Crystal, Symmetry, Theory, Result, experiment
Ti2AuH2, "I4/mmm, #139", rev-vdW-DF2, D_calc 8.98 g cm⁻³; formation energy with respect to competing phases 40 meV per atom; density of states at the Fermi energy 0.93 per eV per atom, -
Cs4Cu3F8, I4/mmm, DFT (PBE), D_calc 3.98 g cm⁻³; formation energy with respect to competing phases 48 meV per atom; cohesive energy (E_coh) 3.58 eV/atom, -
Ba6Cr5SiO16, "Imm2, #44", r2SCAN+U, D_calc 5.42 g cm⁻³; formation energy with respect to competing phases 56 meV per atom, -
Tl2PtS2, Immm, r2SCAN+rVV10, D_calc 9.29 g cm⁻³; cohesive energy (E_coh) 3.84 eV/atom; density of states at the Fermi energy 0.075 per eV per atom, -
γ-GaSe, "R3m, #160", DFT (r2SCAN), D_calc 4.80 g cm⁻³; formation energy with respect to competing phases -95 meV per atom; cohesive energy (E_coh) 3.38 eV/atom, GaSe (hexagonal (lamellar)): density 5.01 g/cm³
Rb3LuBr6, "P2_1/c, #14", r2SCAN+rVV10, D_calc 4.07 g cm⁻³; formation energy with respect to competing phases 23 meV per atom; cohesive energy (E_coh) 3.65 eV/atom, -
2H-WSe2, -, r2SCAN+rVV10, D_calc 9.15 g cm⁻³; formation energy with respect to competing phases -614 meV per atom; cohesive energy (E_coh) 5.21 eV/atom, "density 9.4 g/cm³ (2H), cohesive energy 5.13 eV per atom (heats of formation)"
LiLa4CuO8, "Cmmm, #65", DFT (PBE), D_calc 6.12 g cm⁻³; cohesive energy (E_coh) 6.12 eV/atom, -
Ba2Si5N8, "R3m, #160", DFT (r2SCAN), D_calc 4.35 g cm⁻³; formation energy with respect to competing phases 66 meV per atom; cohesive energy (E_coh) 5.69 eV/atom, -
CsTlBiBr5, Ima2, r2SCAN+rVV10, D_calc 5.63 g cm⁻³; cohesive energy (E_coh) 2.83 eV/atom, -
Ni2Si3B, "R3m, #160", DFT (r2SCAN), D_calc 5.01 g cm⁻³; cohesive energy (E_coh) 5.06 eV/atom; density of states at the Fermi energy 0.151 per eV per atom, -
LuNi5, "P6/mmm, #191", DFT (r2SCAN), D_calc 10.04 g cm⁻³; formation energy with respect to competing phases -18 meV per atom; cohesive energy (E_coh) 4.90 eV/atom; density of states at the Fermi energy 0.72 per eV per atom, -